{"compound": "mono-H-terminated Si(100)-(2×1) (one H bonded to each dimer atom) following adsorption of 0.8 HF per nm²", "system": "removal of one surface atom as SiHF(g), 1.18 nm^2 surface supercell", "method": "RPBE//r²SCAN+rVV10", "remark": "not checked against measurements; a rebuilt layer, which a real surface needn't reach; an upper bound", "removal energy at the easiest site found, with any ligands taken from the surface [eV]": 3.23}